| Formula | System | Functional | Effective coordination number of Sr | Mean bond length of Sr [Å] | Effective coordination number of Hf | Mean bond length of Hf [Å] | Effective coordination number of Zr | Mean bond length of Zr [Å] |
|---|---|---|---|---|---|---|---|---|
| antipolar o-Hf0.75Zr0.25O2 (Pbca) with 3.12% Sr cation substitution compensated by 1.56% vacancies on the O sublattice | relaxed lattice parameters and positions (zero stress), one Hf23Zr8SrO63 SQS, no configurational averaging | r2SCAN+rVV10 | 6.3 | 2.450 | 6.7 | 2.130 | 6.6 | 2.143 |